First-principles data

| crystal | symmetry | system | functional | remark | result |
|---|---|---|---|---|---|
| Cu3WO6 | Pa-3 | - | r²SCAN | - | average on-site IFC (Cu) 177 N/m; average on-site IFC (W) 727 N/m; average on-site IFC (O) 232 N/m |
| S4 Si1 Tl4 | Cc, monoclinic | - | r2SCAN and r2SCAN+rVV10 | signs depend on the cell's orientation | ionic contribution to the clamped EO tensor element r11 -11.1 pm/V; ionic contribution to the clamped EO tensor element r31 -3.73 pm/V; ionic contribution to the clamped EO tensor element r13 -3.42 pm/V; ionic contribution to the clamped EO tensor element r51 -3.08 pm/V; ionic contribution to the clamped EO tensor element r42 -1.73 pm/V; ionic contribution to the clamped EO tensor element r62 1.38 pm/V |
| Ca2N2F | C2/c | - | HSE06+SOC | - | thermoelectric power of the undoped crystal along its lowest-resistivity direction at room temperature 1 μV/K; thermoelectric power of the undoped crystal along its lowest-resistivity direction at 600 K 2 μV/K; thermoelectric power of the undoped crystal along its lowest-resistivity direction at 900 K 3 μV/K; intrinsic Seebeck coefficient along the second most conductive axis at room temperature -1 μV/K; intrinsic Seebeck coefficient along the second most conductive axis at 600 K 0 μV/K; intrinsic Seebeck coefficient along the second most conductive axis at 900 K 0 μV/K |
| Bi5 Ir2 O12 | C2/m, monoclinic | - | r²SCAN | has imaginary modes; may be too low, without LO-TO splitting | frequency of the highest phonon mode 623 cm-1 |
| Al4 Mn1 Se8 Zn1 | P4̄, tetragonal | at 300 K | r2SCAN+rVV10 | - | κL,a 6.5 W/mK; b-direction phonon thermal conductivity kph 6.5 W/mK; lattice thermal conductivity along the c axis 7.4 W/mK |
| Mg1 O6 Os1 Sr2 | I4/m, tetragonal | - | r²SCAN | - | root-mean-square displacement of Sr along one axis at 298 K 0.088 Å; root-mean-square displacement of Mg along one axis at 298 K 0.066 Å; root-mean-square displacement of Os along one axis at 298 K 0.054 Å; root-mean-square displacement of O along one axis at 298 K 0.098 Å |
| La2 Mo2 O9 | P1, triclinic | - | r²SCAN | - | highest linear electro-optical (Pockels) coefficient 7.41 pm/V; maximum electro-optic figure of merit n³r 72.0 pm/V; maximum electro-optic figure of merit n³r/ε (ε along the field) 2.92 pm/V |
| C₄H₈Li₂O₈ | P1̄, triclinic | - | r2SCAN+rVV10 | - | specific heat at constant volume at 298 K 1.24 J/g·K |
| Y2CBr2 | R-3m | at 600 K | r2SCAN+rVV10 | - | 50% thermal conductivity accumulation frequency at 100 nm grain size 74 cm-1; 90% thermal conductivity accumulation frequency at 100 nm grain size 179 cm-1 |
| O6 Sb2 Sr1 | P6₃/mcm, hexagonal | - | r²SCAN | - | clamped-ion dielectric permittivity ε(∞) 3.22; ε0 − ε∞ 5.16; refractive index n 1.79; birefringence Δn 0.162; reflectivity below the band gap 0.081; optical polarizability 13.3 Å³ per formula unit |
| CaVF4 | C2/c | - | r2SCAN+U | - | frequency of the highest phonon mode 585 cm-1; highest long-wavelength LO phonon frequency ωLO 573 cm-1; average phonon frequency 266 cm-1; first-moment Debye temperature 511 K; maximum phonon gap 0 cm-1; E_ZPE 49.5 meV per atom |
| half-Heusler TmNiSb | - | p-type conduction | r2SCAN+SOC | The undoped crystal's own electrons and holes change the coefficient by 10 μV/K or more up to 10¹⁹ per cm³ at 600 K and up to 10²⁰ at 900 K, and the second set's often at heavier doping and lower temperature too. Those values hang on the gap, and on giving electrons and holes the same relaxation time. In the DFT code and without spin-orbit coupling, HSE06 gives these bands a gap of 0.41 eV | 300 K Seebeck coefficient when doped to 1e+18 carriers per cubic centimeter 473 μV/K; 300 K Seebeck coefficient when doped to 1e+19 carriers per cubic centimeter 282 μV/K; 300 K Seebeck coefficient when doped to 1e+20 carriers per cubic centimeter 116 μV/K; 300 K Seebeck coefficient when doped to 1e+21 carriers per cubic centimeter 31 μV/K |